According to r2SCAN on HSE06 geometries, the sulfur-vacancy pair (SAs–VGa) in cubic GaAs (charge 0, spin 1, about Cs symmetry, nucleus: As with 3 Ga at 2.44 to 2.47 Å, 3.61 Å from the atom with the most spin) (remark: the ground state is unsure; the isotropic part lacks core polarization; in a test radical the isotropic part was over 25% off the all-electron value) has a Fermi contact hyperfine constant of ⁷⁵As of 234 MHz and an axial hyperfine interaction parameter b for ⁷⁵As (where A∥ = a + 2b) of 39.4 MHz.